First-principles data

DFT-PBEsol run on bridgmanite (magnesium metasilicate) in Pnma, (001)-oriented surface, 4.8-Å-thick slab finished: E_vac − E_VBM = 6.00 eV
PBE0@PBE run on strontium magnesium hydride (Sr2MgH6) in P-3m1, (10-10)-oriented surface, 18.7-Å-thick slab finished: E_vac − E_VBM = 3.85 eV
DFT (LDA) run on PbSi5C6 in P31m, (10-10)-oriented surface, 9.6-Å-thick slab finished: E_vac − E_VBM = 6.10 eV
DFT-PBE run on theta-alumina, (100)-oriented surface, 17.2-Å-thick slab finished: E_vac − E_VBM = 6.81 eV
DFT-PBE run on rutile-type silica, (110)-oriented surface, 6.0-Å-thick slab finished: E_vac − E_VBM = 8.12 eV; vs experiment: SiO2 (amorphous): ionisation energy = 9.4 eV
HSE06@PBE run on BiSbTe3 in P2_1/m, isolated sheet, 2L finished: E_vac − E_VBM = 4.87 eV
vdW-DF-cx run on BN in P-6m2, sheet, 1 layer finished: E_vac − E_VBM = 5.91 eV
SCAN run on scandium aluminum antimonide (ScAlSb2) in R3m, (11-20)-oriented surface, 4.5-Å-thick slab (remark: doubtful: the cells may differ in a second way, such as a distortion that only some of them made, so their differences needn't come from the stated change) finished: E_vac − E_VBM = 5.11 eV
DFT-PBEsol run on Li2PbGeS4 in I-42m, (100) surface, 6.5 Å film finished: E_vac − E_VBM = 6.37 eV
DFT (LDA) run on gallium aluminum phosphide (Ga2AlP3) in Imm2, (100)-oriented surface, 11.7-Å-thick slab finished: E_vac − E_VBM = 5.58 eV
DFT-r2SCAN run on ordered GaTe0.375Se0.125S0.5, isolated sheet (remark: doubtful) finished: E_vac − E_VBM = 5.26 eV
RPBE+D3 run on Bi2Sb2Se3Te3, sheet finished: E_vac − E_VBM = 5.26 eV
DFT-PBE run on ZrGeO4 (zirconium germanate) in Cmmm, (010)-oriented surface, 6.7-Å-thick slab finished: E_vac − E_VBM = 7.38 eV
DFT-r2SCAN run on Sb2Te3 (antimony telluride) in R-3m, isolated sheet, 2L finished: E_vac − E_VBM = 4.70 eV
PBE+D3 run on silver iodide-IV, isolated sheet, 3L finished: E_vac − E_VBM = 5.44 eV
DFT-PBE run on Na3VO4 (sodium orthovanadate) in I-42m, (100)-oriented surface, 10.0-Å-thick slab finished: E_vac − E_VBM = 5.25 eV
DFT-PBE run on InAlPAs in R3m, (11-20) surface, 4.1 Å film finished: E_vac − E_VBM = 5.68 eV
PBE+D3 run on Al2PSb in R3m, (11-20) surface, 12.4 Å film finished: E_vac − E_VBM = 4.83 eV
PBE+D3(BJ) run on Ti2CO2 in I-4m2, sheet, 2 layers finished: E_vac − E_VBM = 6.74 eV
DFT-PBE run on ordered LiTa0.5Nb0.5O3 in R-3, (11-20)-oriented surface, 7.8-Å-thick slab finished: E_vac − E_VBM = 6.91 eV
DFT-PBEsol run on NaBaP in P-62m, (10-10) surface, 6.8 Å film finished: E_vac − E_VBM = 2.63 eV
DFT-r2SCAN run on tin zinc selenide (SnZnSe2) in R3m, isolated sheet, 1-layer slab (remark: doubtful) finished: E_vac − E_VBM = 6.46 eV
DFT (LDA) run on PbSe (lead selenide), isolated sheet (remark: doubtful) finished: E_vac − E_VBM = 6.62 eV
HSE06@PBE run on Janus SnSSe in P3m1, sheet, 3 layers (remark: doubtful) finished: E_vac − E_VBM = 6.83 eV
DFT-PBE run on ordered In0.8Ga0.2As0.4Sb0.6 in R3m, (11-20)-oriented surface, 6.7-Å-thick slab finished: E_vac − E_VBM = 4.60 eV
HSE03 run on KLaTi2O6 in I-42m, (100) surface, 8.2 Å film finished: E_vac − E_VBM = 6.96 eV
r2SCAN+D3(BJ) run on VOCl (vanadium(III) oxychloride) in Pmmn, isolated sheet, 1-layer slab finished: E_vac − E_VBM = 5.75 eV
LAK run on ordered Ga0.5Al0.5As0.5Sb0.5 in P3m1, (11-20)-oriented surface, 6.2-Å-thick slab finished: E_vac − E_VBM = 5.18 eV
DFT-PBE run on HfZrO4, (010) film, about 10 Å thick (on the ordered crystal's own axes), with S for the outermost O finished: E_vac − E_VBM = 6.99 eV
RPBE+D3 run on ordered AgBr0.5I0.5 in R3m, (11-20)-oriented surface, 6.7-Å-thick slab finished: E_vac − E_VBM = 5.61 eV
DFT-r2SCAN run on wurtzite CdO in P63mc, (10-10) surface, 6.2 Å film finished: E_vac − E_VBM = 6.00 eV
HSE06@PBE run on indium gallium phosphide (In2GaP3) in Imm2, (100)-oriented surface, 8.0-Å-thick slab finished: E_vac − E_VBM = 5.66 eV